Simulation summary

## C26H34N4O10 [P-1]
r²SCAN+rVV10 results
calculated lowest direct bandgap: 3.35 eV

## triclinic C20H16Cu2N4O21V8 [P-1]
HSE06 hybrid DFT results
calculated lowest direct bandgap: 2.02 eV